isolated neutral H–Hf diatomic system, state: lowest found, energy reference: free atoms; scalar-relativistic r²SCAN (remark: not checked against measurements); V(r = 0.3 Å): 488.3 eV; V(r = 0.35 Å): 333.7 eV; V(r = 0.4 Å): 236.4 eV
isolated neutral Pd–Ta diatomic system, state: lowest found, energy reference: free atoms; scalar-relativistic r²SCAN (remark: not checked against measurements); V(r = 0.9 Å): 383.0 eV; V(r = 1 Å): 229.5 eV
isolated neutral Cl–Sr diatomic system, state: lowest found, energy reference: free atoms; scalar-relativistic ωB97M-V (remark: not checked against measurements); V(r = 0.5 Å): 1239.2 eV; V(r = 0.6 Å): 708.9 eV; V(r = 0.7 Å): 444.5 eV; V(r = 0.8 Å): 293.0 eV; V(r = 0.9 Å): 196.0 eV; V(r = 1 Å): 130.7 eV
isolated neutral O–Te diatomic system, state: lowest found, energy reference: free atoms; scalar-relativistic ωB97M-V (remark: not checked against measurements); V(r = 1.1 Å): 39.80 eV; V(r = 1.2 Å): 21.32 eV; V(r = 1.3 Å): 9.965 eV; V(r = 1.4 Å): 3.195 eV; V(r = 1.5 Å): -0.682 eV; V(r = 1.6 Å): -2.750 eV
isolated neutral O–K diatomic system, state: lowest found, energy reference: free atoms; scalar-relativistic Hartree-Fock (remark: not checked against measurements); V(r = 0.8 Å): 77.25 eV; V(r = 0.9 Å): 45.75 eV; V(r = 1 Å): 28.34 eV; V(r = 1.1 Å): 18.42 eV; V(r = 1.2 Å): 12.64 eV; V(r = 1.3 Å): 9.003 eV
isolated neutral F–Tc diatomic system, state: lowest found, energy reference: free atoms; scalar-relativistic r²SCAN (remark: not checked against measurements; r2SCAN's free Tc atom has a configuration that isn't the lowest in CCSD(T)); V(r = 0.8 Å): 130.7 eV; V(r = 0.9 Å): 75.99 eV; V(r = 1 Å): 44.84 eV; V(r = 1.1 Å): 26.12 eV; V(r = 1.2 Å): 14.55 eV; V(r = 1.3 Å): 6.923 eV
an isolated pair of neutral As and Pb atoms, lowest electronic state found, relative to the separate atoms; scalar-relativistic CCSD(T) (remark: not checked against measurements; lacks spin-orbit coupling, which matters here); V(r = 1.8 Å): 4.526 eV; V(r = 2 Å): 0.063 eV; V(r = 2.2 Å): -1.634 eV
isolated neutral K–Au diatomic system, state: lowest found, energy reference: free atoms; scalar-relativistic ωB97M-V (remark: not checked against measurements); V(r = 0.3 Å): 8622.6 eV; V(r = 0.35 Å): 5799.7 eV; V(r = 0.4 Å): 4009.8 eV; V(r = 0.45 Å): 2836.5 eV; V(r = 0.5 Å): 2058.3 eV; V(r = 0.6 Å): 1158.0 eV
an isolated pair of neutral Ag and Re atoms, lowest electronic state found, relative to the separate atoms; scalar-relativistic ωB97M-V (remark: not checked against measurements); V(r = 0.9 Å): 417.1 eV; V(r = 1 Å): 255.3 eV
isolated neutral Ca–Lu diatomic system, state: lowest found, energy reference: free atoms; scalar-relativistic CCSD(T) (remark: not checked against measurements); V(r = 1.6 Å): 15.32 eV; V(r = 1.8 Å): 8.137 eV; V(r = 2 Å): 4.516 eV; V(r = 2.6 Å): 0.845 eV; V(r = 2.8 Å): 0.444 eV
an isolated pair of neutral Ni and In atoms, lowest electronic state found, relative to the separate atoms; scalar-relativistic Hartree-Fock (remark: not checked against measurements); V(r = 0.7 Å): 631.5 eV; V(r = 0.8 Å): 386.3 eV; V(r = 0.9 Å): 245.4 eV; V(r = 1 Å): 158.0 eV; V(r = 1.1 Å): 102.8 eV; V(r = 1.2 Å): 66.74 eV
isolated neutral Li–Mo diatomic system, state: lowest found, energy reference: free atoms; scalar-relativistic Hartree-Fock (remark: not checked against measurements); V(r = 0.35 Å): 796.4 eV; V(r = 0.4 Å): 568.4 eV; V(r = 0.45 Å): 412.6 eV; V(r = 0.5 Å): 305.3 eV; V(r = 0.6 Å): 177.0 eV; V(r = 0.7 Å): 109.5 eV
isolated neutral Rb–Rb atom pair, state: lowest found, energy reference: free atoms; scalar-relativistic CCSD(T) (remark: not checked against measurements); V(r = 3.5 Å): -0.270 eV
isolated neutral W–Au diatomic system, state: lowest found, energy reference: free atoms; scalar-relativistic Hartree-Fock (remark: not checked against measurements; lacks spin-orbit coupling, which matters here); V(r = 1.8 Å): 10.06 eV; V(r = 2 Å): 3.885 eV; V(r = 2.2 Å): 1.058 eV; V(r = 2.4 Å): -0.160 eV
isolated neutral Zn–Mo diatomic system, state: lowest found, energy reference: free atoms; scalar-relativistic LDA (remark: not checked against measurements); V(r = 2.2 Å): -0.071 eV; V(r = 2.4 Å): -0.596 eV; V(r = 2.6 Å): -0.732 eV
an isolated pair of neutral He and Cr atoms, lowest electronic state found, relative to the separate atoms; scalar-relativistic Hartree-Fock (remark: not checked against measurements); V(r = 0.6 Å): 77.37 eV; V(r = 0.7 Å): 49.31 eV; V(r = 0.8 Å): 32.29 eV; V(r = 0.9 Å): 21.19 eV; V(r = 1 Å): 13.87 eV; V(r = 1.1 Å): 9.136 eV
isolated neutral H–Ta diatomic system, state: lowest found, energy reference: free atoms; scalar-relativistic CCSD(T) (remark: not checked against measurements; lacks spin-orbit coupling, which matters here); V(r = 1 Å): 8.070 eV; V(r = 1.1 Å): 4.028 eV; V(r = 1.2 Å): 1.403 eV; V(r = 1.3 Å): -0.286 eV; V(r = 1.4 Å): -1.358 eV
isolated neutral N–Xe diatomic system, state: lowest found, energy reference: free atoms; scalar-relativistic Hartree-Fock (remark: not checked against measurements); V(r = 0.5 Å): 798.0 eV; V(r = 0.6 Å): 459.6 eV; V(r = 0.7 Å): 282.1 eV; V(r = 0.8 Å): 182.3 eV; V(r = 0.9 Å): 120.8 eV; V(r = 1 Å): 78.60 eV
isolated neutral Rh–Ta diatomic system, state: lowest found, energy reference: free atoms; scalar-relativistic LDA (remark: not checked against measurements; lacks spin-orbit coupling, which matters here); V(r = 1.1 Å): 127.6 eV; V(r = 1.2 Å): 74.64 eV; V(r = 1.3 Å): 41.90 eV; V(r = 1.4 Å): 21.61 eV; V(r = 1.5 Å): 9.171 eV; V(r = 1.6 Å): 1.669 eV
isolated neutral H–Br diatomic system, state: lowest found, energy reference: free atoms; scalar-relativistic ωB97M-V (remark: not checked against measurements); V(r = 0.6 Å): 47.77 eV; V(r = 0.7 Å): 26.32 eV; V(r = 0.8 Å): 13.37 eV; V(r = 0.9 Å): 5.599 eV; V(r = 1 Å): 1.001 eV; V(r = 1.1 Å): -1.642 eV
isolated neutral Si–Nb diatomic system, state: lowest found, energy reference: free atoms; scalar-relativistic ωB97M-V (remark: not checked against measurements); V(r = 0.5 Å): 1119.4 eV; V(r = 0.6 Å): 629.5 eV; V(r = 0.7 Å): 386.0 eV; V(r = 0.8 Å): 250.5 eV; V(r = 0.9 Å): 165.0 eV; V(r = 1 Å): 106.9 eV
isolated neutral Ru–Ir diatomic system, state: lowest found, energy reference: free atoms; scalar-relativistic ωB97M-V (remark: not checked against measurements); V(r = 0.9 Å): 402.0 eV; V(r = 1 Å): 240.0 eV
an isolated pair of neutral F and Rb atoms, lowest electronic state found, relative to the separate atoms; scalar-relativistic MP2 (remark: not checked against measurements); V(r = 0.45 Å): 938.4 eV; V(r = 0.5 Å): 700.0 eV; V(r = 0.6 Å): 409.0 eV; V(r = 0.7 Å): 240.1 eV; V(r = 0.8 Å): 140.1 eV; V(r = 0.9 Å): 82.67 eV
an isolated pair of neutral Na and Ru atoms, lowest electronic state found, relative to the separate atoms; scalar-relativistic r²SCAN (remark: not checked against measurements); V(r = 1.8 Å): 2.556 eV; V(r = 2 Å): 0.628 eV; V(r = 2.2 Å): -0.379 eV; V(r = 2.4 Å): -0.874 eV